Mg6 O7 (P3̄m1, no. 164)
functional: r²SCAN
shear modulus: 109 GPa
Young's modulus: 265 GPa

L21 SmAg₂In
functional: r²SCAN
shear modulus: 27 GPa
Young's modulus: 73 GPa

cobalt pyroarsenate (P2₁/c, no. 14)
functional: r²SCAN
shear modulus: 50 GPa
Young's modulus: 130 GPa

K2 Pd1 Te2 (Immm, no. 71)
functional: r2SCAN+rVV10
shear modulus: 11 GPa
Young's modulus: 30 GPa

rock-salt HfC (Fm-3m)
functional: GGA-PBEsol
shear modulus: 191 GPa
Young's modulus: 456 GPa
observed: shear modulus = 193 GPa (polycrystal, 298 K, C/Hf 0.967, adjusted to zero porosity), Young's modulus = 424.4 GPa (ceramic, 298 K, sample density 11.94 g/cm3)

Sc2O (P-3m1)
functional: r2SCAN+rVV10
shear modulus: 77 GPa
Young's modulus: 188 GPa

tetragonal indium sulfide
functional: r2SCAN+rVV10
shear modulus: 23 GPa
Young's modulus: 60 GPa

B10 F2 Li5 V4 (R3̄m, no. 166)
functional: r²SCAN
shear modulus: 61 GPa
Young's modulus: 152 GPa

Co8Mn7CrS16 (P-4)
functional: r²SCAN
shear modulus: 22 GPa
Young's modulus: 60 GPa

Ag2 Al1 Ti1 (P4mm, no. 99)
functional: r²SCAN
shear modulus: 51 GPa
Young's modulus: 133 GPa

B4 Co1 Ga2 In1 O12 (R3̄, no. 148)
functional: r²SCAN
shear modulus: 111 GPa
Young's modulus: 284 GPa

Al1 C1 Li1 (R3̄m, no. 166)
functional: r2SCAN+rVV10
shear modulus: 109 GPa
Young's modulus: 248 GPa

Ga6 In1 Nb1 Sb8 (F4̄3m, no. 216)
functional: r2SCAN+rVV10
shear modulus: 27 GPa
Young's modulus: 69 GPa

Co3PdTe4 (P-42m)
functional: r2SCAN+rVV10
shear modulus: 20 GPa
Young's modulus: 50 GPa

Pd1 Zn3 (I4/mmm, no. 139)
functional: r²SCAN
shear modulus: 45 GPa
Young's modulus: 121 GPa

D019 WIr₃ (P6₃/mmc, no. 194)
functional: r²SCAN
shear modulus: 209 GPa
Young's modulus: 531 GPa

Al3 Ge2 O14 Sb1 Sr3 (P321, no. 150)
functional: r²SCAN
shear modulus: 52 GPa
Young's modulus: 134 GPa

Gd7 Rh17 (P4̄3m, no. 215)
functional: r²SCAN
shear modulus: 63 GPa
Young's modulus: 166 GPa

Li3OF (Pm-3m)
functional: r²SCAN
shear modulus: 54 GPa
Young's modulus: 131 GPa

Al2 C3 Zr5 (R3̄m, no. 166)
functional: r²SCAN
shear modulus: 107 GPa
Young's modulus: 256 GPa

NiSO4 (Cmcm)
functional: r²SCAN
shear modulus: 60 GPa
Young's modulus: 148 GPa

As1 Ca1 Cd1 H1 O5 (P2₁2₁2₁, no. 19)
functional: r²SCAN
shear modulus: 31 GPa
Young's modulus: 82 GPa

O7 Sc2 Ti2 (Fd3̄m, no. 227)
functional: r²SCAN
shear modulus: 107 GPa
Young's modulus: 275 GPa

Al2 Ca1 La1 Si2 (P6̄m2, no. 187)
functional: r²SCAN
shear modulus: 49 GPa
Young's modulus: 117 GPa

β′-CuZn
functional: r²SCAN
shear modulus: 40 GPa
Young's modulus: 110 GPa
observed: shear modulus = 36.9 GPa (298 K, Hill average of single-crystal elastic constants, ultrasonic); CuZn (bcc): Young's modulus = 98.067 GPa (polycrystal)

Ga1 Ni2 Re1 Ti2 (P3̄m1, no. 164)
functional: r²SCAN
shear modulus: 74 GPa
Young's modulus: 197 GPa

Al1 Ga2 S4 (R3̄m, no. 166)
functional: r2SCAN+rVV10
shear modulus: 24 GPa
Young's modulus: 60 GPa

Ce1 N2 Sm1 (R3̄m, no. 166)
functional: GGA-PBEsol
shear modulus: 93 GPa
Young's modulus: 235 GPa

TaNbC2 (R-3m)
functional: r2SCAN+rVV10
shear modulus: 227 GPa
Young's modulus: 555 GPa

mercury tungstate (Pca2₁, no. 29)
functional: r2SCAN+rVV10
shear modulus: 38 GPa
Young's modulus: 91 GPa

Ba2 Bi1 O6 V1 (Cmc2₁, no. 36)
functional: r²SCAN
shear modulus: 17 GPa
Young's modulus: 45 GPa

Hf2 In1 (P6₃/mmc, no. 194)
functional: r²SCAN
shear modulus: 54 GPa
Young's modulus: 138 GPa